* Sb2Se8I [I422]: PET-OMat-S (machine-learned potential) heat of formation 0.0 eV atom⁻¹
* NbMoO<sub>5</sub> [#38], under uniaxial strain of -1% in the [001] direction: SevenNet-0 (machine-learned potential) energy relative to the unstrained structure 0.852 meV/atom, axial stress under uniaxial loading (tensile positive) -1.934 GPa
* WMoSi4 [C2/m], +1% biaxial strain in the (001) plane: GGA-PBE electronic density of states near the Fermi level (within about 0.2 eV) 0.090 states/eV per atom
* Ge2Bi2STe4 [Cm]: GGA-PBEsol (remark: doubtful: the gap is so narrow that the bands may be inverted) hole conductivity effective mass (directional harmonic mean) 0.153 m_e
* ordered Ga<sub>0.75</sub>Al<sub>0.25</sub>P [#115]: DFT-LDA wavenumber of the lowest-lying optical phonon at the Brillouin zone centre (negative if imaginary) 82.28 cm^-1
* ordered Ge<sub>0.875</sub>Si<sub>0.125</sub> [#12]: DFT-LDA calculated energy band gap 0.4 eV
* SrTiO<sub>3</sub> [#99], lattice fixed to that of BaTiO<sub>3</sub>: GGA-PBEsol (remark: doubtful) optical birefringence (extraordinary minus ordinary) -0.164 [experimental value: unstrained SrTiO3 (phase not stated): size of the birefringence = 0.001 (single crystal, 99% 18O-substituted, ferroelectric, approximate low-temperature maximum, zero field, rotating analyzer)]
* lacunar spinel V<sub>4</sub>GaS<sub>8</sub> [#216], under uniaxial strain of +2.4% in the [001] direction: GGA-PBEsol net magnetization 0.4 μ_B/atom [experimental value: unstrained V4GaS8 (F-43m): saturation moment per atom = 0.062 μB]
* ordered VW<sub>0.5</sub>Mo<sub>0.5</sub>Te<sub>4</sub> [#156], biaxially strained by -0.5% in the (0001) plane: rev-vdW-DF2 average volume per atom 25 Å³/atom
* RuCoNi3Al5 [Amm2], -3% uniaxial strain along [010]: GGA-PBE maximum first-shell Ni–neighbour separation r<sub>max</sub> 3.033 angstrom, average strain perpendicular to the loading direction 0.936 %
* Zn<sub>3</sub>SSe<sub>2</sub> [#71]: TPSS electronic density of states near the Fermi level (within about 0.2 eV) 0.229 states/eV per atom
* Pb3STe2 [I4/mmm]: GGA-PBEsol calculated energy band gap 0.2 eV
* ordered In<sub>0.25</sub>Ga<sub>0.25</sub>Al<sub>0.5</sub>N [#8], under uniaxial strain of +2.4% in the [010] direction: GGA-PBEsol wavenumber of the lowest-lying optical phonon at the Brillouin zone centre (negative if imaginary) 120.2 cm^-1, average high-frequency dielectric constant 5.658, static refractive index n(0) averaged over directions 2.379
* BeAu [Pm-3m]: PET-OMat-S (machine-learned potential) (remark: without LO-TO splitting) ω<sub>max</sub>(Γ) 258 cm^-1
* ordered Sn<sub>0.25</sub>Ge<sub>0.75</sub>Se [#8]: BLYP calculated minimum direct band gap 0.209 eV
* Ag<sub>6</sub>InSn [#25], biaxially strained by +1.5% in the (100) plane: GGA-PBEsol electronic density of states near the Fermi level (within about 0.2 eV) 0.307 states/eV per atom
* ordered CoGa<sub>0.5</sub>Al<sub>0.5</sub> [#123], under uniaxial strain of +3% in the [110] direction: GGA-PBEsol length of lattice vector a 2.877 angstrom, unit-cell edge length c 5.570 angstrom, theoretical density 7.732 g/cc, average distance from each atom to its closest neighbor 2.438 angstrom, shortest Ga–neighbor distance in the first coordination shell 2.436 angstrom, maximum first-shell Ga–neighbour separation r<sub>max</sub> 2.487 angstrom
* Li<sub>4</sub>Ti<sub>5</sub>Mn<sub>3</sub>O<sub>16</sub> [#8]: r²SCAN net magnetization 0.2 μ_B/atom
* ordered MoSe<sub>0.5</sub>Te<sub>1.5</sub>, isolated sheet: GGA-PBEsol (remark: doubtful) electron affinity χ 3.7 eV
* Mg<sub>5</sub>Zn<sub>2</sub>O<sub>7</sub> [#12]: SevenNet-l3i5 (machine-learned potential) heat of formation -2.3 eV atom⁻¹
* RbCuVN2 [P-4m2]: DFT-LDA electronic density of states near the Fermi level (within about 0.2 eV) 0.504 states/eV per atom, max. atomic spin moment m<sub>s</sub> 0.011 μ_B, electron spin polarization in an energy window around E<sub>F</sub> 7.39 %
* Pt<sub>5</sub>PdGe<sub>2</sub>Si [#38], biaxially strained by +0.8% in the (001) plane: GGA-PBEsol length of lattice vector a 3.589 angstrom, lattice parameter b 11.49 angstrom, unit-cell edge length c 6.507 angstrom, theoretical density 15.54 g/cc, average distance from each atom to its closest neighbor 2.481 angstrom, shortest Pd–neighbor distance in the first coordination shell 2.514 angstrom
* Ti<sub>3</sub>Mo<sub>3</sub>Co<sub>7</sub> [#160], biaxially strained by -1.5% in the (11-20) plane: EAM (force field) average volume per atom 14 Å³/atom
* WS<sub>2</sub> [#194], +4.5% equibiaxial strain in (0001), other strain components zero: LDA (VWN)+SOC calculated minimum direct band gap 1.114 eV [experimental value: unstrained WS2 (P63/mmc): smallest direct gap = 1.98 eV (300 K, A exciton transition energy, exciton binding not added)]
* 2H-LiNbS2 [P63/mmc], -3.6% uniaxial strain along [11-20], other dimensions held: GGA-PBEsol wavenumber of the lowest-lying optical phonon at the Brillouin zone centre (negative if imaginary) 64.95 cm^-1
* ScIn<sub>2</sub>GaO<sub>6</sub> [#146], biaxially strained by -1.2% in the (0001) plane: r2SCAN+D3(BJ) calculated energy band gap 3.2 eV
* ordered Ge<sub>0.75</sub>Sn<sub>0.25</sub> [#164], biaxially strained by +0.8% in the (0001) plane: GFN1-xTB (tight binding) (remark: without LO-TO splitting) ω<sub>max</sub>(Γ) 236 cm^-1
* ordered Mg<sub>0.5</sub>Zn<sub>0.5</sub>O [#160], +1.5% equibiaxial strain in (0001), other strain components zero: rigid-ion Morse (force field) wavenumber of the lowest-lying optical phonon at the Brillouin zone centre (negative if imaginary) 119.2 cm^-1
* TaMoN<sub>2</sub> [#187], at p = 6 GPa: BLYP electronic density of states near the Fermi level (within about 0.2 eV) 0.438 states/eV per atom
* ordered Sc<sub>0.5</sub>In<sub>0.5</sub>N [#15]: GGA-PBE hole conductivity effective mass (directional harmonic mean) 0.711 m_e, total energy with respect to the C2/m-ordered phase -1.904 meV/atom
* Co<sub>3</sub>Pd<sub>4</sub>Sn<sub>4</sub> [#156]: GGA-PBEsol heat of formation -0.2 eV atom⁻¹
* Ba<sub>2</sub>PbWO<sub>6</sub> [#87]: GGA-PBEsol electron effective mass 0.66 m_e